First-principles data

According to r²SCAN, interstitial H near the interface of amorphous Al2O3 on amorphous In3GaZn2O8 (6.8 Å into the amorphous In3GaZn2O8 from interface 2, bonded to 1 O at charge +1, bonded to 1 In + 1 Zn at charge -1) (remark: one site in one model; one charge is only metastable; the same calculation in HSE06 missed its lab check) has a defect level (+1/-1) above EV of a-In3GaZn2O8 of 2.54 eV. According to TASK, interstitial O near the interface of amorphous HfO2 on amorphous In3GaZn2O8 (0.4 Å into the amorphous In3GaZn2O8 from interface 1, bonded to 1 Hf + 1 O + 2 Zn at charge 0, bonded to 2 In + 2 Zn at charge -2) (remark: one site in one model; the glass itself may hold the carrier; not converged with the cell's size; the same calculation in HSE06 missed its lab check) has a defect level (0/-2) above EV of a-In3GaZn2O8 of 0.45 eV.